DFT results

Formula & Space group & Case & Functional & Remark & Result \\
\hline
(100) Ba3Zn6Si4TeO20 surface & C2/m & terminated by 3 O over BaZn2Te, from the bulk band edges & r2SCAN & - & ionization potential 6.66 eV \\
KSi2P3 & C2/c & Dy on the K site (DyK), site (0.17, 0.44, 0.43), multiplicity 8, Wyckoff letter f & r2SCAN with HSE06 band edges & further charges may be stable & number of unpaired electrons outside 4f shells in charge state +2 0.00; number of unpaired electrons outside 4f shells in charge state +1 1 \\
Si2SeS3 & Cm & vacant Se site (VSe), optimal growth conditions for forming the defect & r2SCAN+rVV10 with HSE06 band edges & - & formation energy E_f of the defect with charge 0 for a Fermi level at the top of the valence band 1.62 eV; formation energy E_f of the defect with charge -1 for a Fermi level at the top of the valence band 4.82 eV; formation energy E_f of the defect with charge -2 for a Fermi level at the top of the valence band 8.79 eV \\
2H beta-GaSe & - & F on the Se site (FSe) & DD-RSH-CAM & - & (+1/0) CTL above the VBM 1.00 eV; donor ionization energy (+1/0) 1.20 eV; acceptor ionization energy (0/−1) 1.17 eV; (0/−1) CTL below the CBM 1.03 eV \\